| Compound | Symmetry | Case | lab value | Functional | Remark | Static relative permittivity |
|---|---|---|---|---|---|---|
| SrMgS2O8 | R-3, #148 | - | - | DFT (PBEsol) | - | 9 |
| SrLiSb | P-6m2, #187 | - | - | DFT (PBEsol) | doubtful | 19 |
| CsRbLi3I5 | Cm, #8 | - | - | DFT (PBEsol) | - | 9 |
| AgCdScSe3 | Cm | - | - | DFT (PBEsol) | doubtful | 11 |
| NaLiZnSnSe4 | Pc | on the lattice of NaLiZnGeSe4 | - | r2SCAN meta-GGA | - | 8 |
| BaSrH3Br | C2/m, #12 | - | - | r2SCAN meta-GGA | - | 11 |
| ordered BeTe0.5Se0.5 | Cmmm, #65 | - | - | r²SCAN+D3(BJ) | - | 8 |
| LiHfPtGa | F-43m, #216 | - | - | DFT (PBEsol) | - | 24 |
| LaScIn2O6 | R-3, #148 | -0.8% uniaxial strain along [11-20] | - | DFT (PBEsol) | - | 16 |
| BiInS3 | P2_1/m, #11 | +1.6% biaxial strain in the (010) plane | - | r2SCAN meta-GGA | - | 46 |
| MgCu2HfTe4 | I-42m, #121 | -3% biaxial strain in the (001) plane, other dimensions held | - | r2SCAN meta-GGA | doubtful | 11 |
| HfO2 | Pbca, #61 | - | HfO2 (phase not stated): static permittivity 25 (gate dielectric) | DFT (PBEsol) | - | 19 |
| Sc2AsPO6 | R3m, #160 | - | - | r2SCAN meta-GGA | - | 9 |
| Mg2GeO4 | Imma, #74 | - | - | r²SCAN+D3(BJ) | - | 8 |
| LuInAl2O6 | P-3m1, #164 | - | - | DFT (PBEsol) | - | 12 |
| InGa6P7 | R3m | at 4 GPa | - | DFT (PBEsol) | doubtful | 12 |
| B5P2AsBiSb | P1, #1 | - | - | r2SCAN meta-GGA | - | 11 |
| orthorhombic BeSiN2 | Pna2_1, #33 | +1.6% biaxial strain in the (001) plane, other dimensions held | - | DFT (PBEsol) | - | 9 |
| KLiPdCl6 | P312, #149 | - | - | DFT (PBEsol) | - | 6 |
| ZrTiN2O | C2/m, #12 | - | - | DFT (PBEsol) | doubtful | 67 |
| LiCaBN2 | I-4m2 | - | - | DFT (PBEsol) | - | 11 |
| ordered Al0.5In0.5O | I4mm, #107 | -1% uniaxial strain along [110] | - | r²SCAN+D4 | - | 9 |
| AgGaBr4 | C2 | - | - | DFT (PBEsol) | - | 6 |
| NaPS2 | C2/c | - | - | N12 | - | 62 |